Simulation summary

At the RPBE level, Pt4 cluster on W(110) (prior to any reaction with the substrate) (remark: the same calculation in r2SCAN+rVV10 missed its lab check) shows an energy of the heaped or upright form less the flat-lying form of 1.97 eV.

According to rev-vdW-DF2, a 5-atom In cluster on bare monoclinic HfO2(-111) (unreacted with the surface) (remark: the same calculation in r2SCAN+rVV10 missed its lab check; a larger cell may hold a lower, longer shape; the flat form isn't level) has an energy of the heaped or upright form less the flat-lying form of 0.33 eV.

At the PBEsol level, a 4-atom Ir cluster on monolayer 1T-PtSe2 (unreacted with the surface) (remark: the same calculation in r2SCAN+rVV10 missed its lab check; a much lower form may have been missed; rests on an intact structure that is metastable against reacting with the surface) shows an energy of the heaped or upright form less the flat-lying form of -1.11 eV.

At the r2SCAN+rVV10 level, a 5-atom Cu cluster on Ru(0001), with a quarter layer of O in hcp hollows (2×2) (unreacted with the surface) (remark: this method missed its lab check; rests on an intact structure that is metastable against reacting with the surface; the slab's magnetism may be an artefact) shows an energy of the heaped or upright form less the flat-lying form of 0.61 eV.

At the PBEsol level, a 4-atom Cu cluster on Si(100)-(2×1), with one OH and one H on each dimer, and every OH on the same side of the row (unreacted with the surface) (remark: the same calculation in r2SCAN+rVV10 missed its lab check; an atom lies within the surface; may include a change of the surface itself; rests on an intact structure that is metastable against reacting with the surface; the flat form isn't level) shows an energy of the heaped or upright form less the flat-lying form of -0.10 eV.

At the rev-vdW-DF2 level, Cu 4-atom cluster on dimerized Ge(100)-(2×1) carrying a single H on every dimer atom (prior to any reaction with the substrate) (remark: the same calculation in r2SCAN+rVV10 missed its lab check; may include a change of the surface itself; an atom lies within the surface; rests on an intact structure that is metastable against reacting with the surface; the flat form isn't level) shows an energy of the heaped or upright form less the flat-lying form of 0.19 eV.

At the PBEsol level, W5 cluster on Pt(111) (prior to any reaction with the substrate) (remark: the same calculation in r2SCAN+rVV10 missed its lab check; rests on an intact structure that is metastable against reacting with the surface) shows an energy of the heaped or upright form less the flat-lying form of 0.33 eV.

At the HSE06+D3(BJ)//r2SCAN+rVV10 level, a 4-atom Ti cluster on monolayer 1T-HfS2 (unreacted with the surface) (remark: the same calculation in r2SCAN+rVV10 missed its lab check) shows an energy of the heaped or upright form less the flat-lying form of 0.18 eV.